First-principles data

With r2SCAN+rVV10, we obtain for the reaction C6H13S* + H2 → HexSH + H* at a full inhibitor layer of hexanethiol (bound by HexSH → C6H13S* + ½ H2; 6.1 per nm²) on clean Cu(111) (A = 1.48 nm² per cell) (remark: this method missed its lab check on layers' densities and losses) an E(adsorbed products) − E(separated reactants) of 0.47 eV, an E(separated products) − E(separated reactants) of 1.86 eV and a gaseous product desorption energy of 1.39 eV.

Calculations on Ta(CH<sub>3</sub>C(CH<sub>2</sub>)CH<sub>3</sub>)Cl<sub>4</sub>* → TaCl<sub>4</sub>* + CH<sub>3</sub>C(CH<sub>2</sub>)CH<sub>3</sub>* on the Al-terminated Al<sub>3</sub>Ta(110) surface with optB88-vdW//rev-vdW-DF2 (remark: this method puts whole depositions too far uphill; the program warned about an electronic state) yield a surface reaction energy ΔE, each adsorbate in its own cell of -0.80 eV.

With r2SCAN+rVV10//rev-vdW-DF2, we obtain for dissociation of adsorbed NHNH into 2 adsorbed NH on Mo(321) (remark: not checked against measurements) a surface reaction energy ΔE, each adsorbate in its own cell of -2.60 eV.

Calculations on the reaction Rh(Me-amd)(CO)* → Rh(Me-amd)* + CO* on Rh(111) (Me-amd: N,N'-dimethylacetamidinate) with optB88-vdW//rev-vdW-DF2 (remark: this method puts whole depositions too far uphill) yield a surface reaction energy ΔE, each adsorbate in its own cell of 0.65 eV.

With optB88-vdW//rev-vdW-DF2, we obtain for the fragmentation of adsorbed Ir(C<sub>2</sub>H<sub>4</sub>) into one Ir adatom and adsorbed C<sub>2</sub>H<sub>4</sub> on Ir(111) already carrying 9.7 Zn adatoms per square nanometer (in-plane cell area 1.03 nm²) (remark: this method puts whole depositions too far uphill) a surface reaction energy ΔE, each adsorbate in its own cell of 0.96 eV.

Calculations on RuO(CH<sub>2</sub>CHCH<sub>2</sub>)* dissociation to Ru(CH<sub>2</sub>CHCH<sub>2</sub>)* + O* at the (0001) surface of ruthenium with rev-vdW-DF2 (remark: this method puts whole depositions too far uphill) yield a surface reaction energy ΔE, each adsorbate in its own cell of -0.28 eV.

With r2SCAN+rVV10, we obtain for the etch step (*O)3SiF + HF(g) + HF(g) → (*O)2SiF2 + *OH + HF(g) (HF breaking the Si-O back bond, with a second HF as the proton's relay) on amorphous SiO<sub>2</sub> surface with 1.4 free OH/nm² (Si site with initial bond lengths Si-F 1.58 Å and Si-O 1.62, 1.64, 1.66 Å, breaking the 1.66 Å bond, 1.45 nm² cell) (remark: not checked against measurements; one patch of a glass that a learned potential made; one site of one small amorphous model; the surface is metastable, as it has a lower form) a net energy change from isolated reactants to isolated products of -1.96 eV, an E(separated products) − E(separated reactants) at the best site found of -2.01 eV, an energy change on forming the adsorbed products from the separated reactants of -2.29 eV and an E<sub>des</sub> of the gaseous product of 0.33 eV.

Calculations on the elementary step SiI<sub>2</sub>CH<sub>3</sub>* → SiICH<sub>3</sub>* + I* on Si-terminated MoSi<sub>2</sub>(10-11) (hexagonal phase) with rev-vdW-DF2 (remark: not checked against measurements; the surface itself rearranges) yield a surface reaction energy ΔE, each adsorbate in its own cell of -0.86 eV.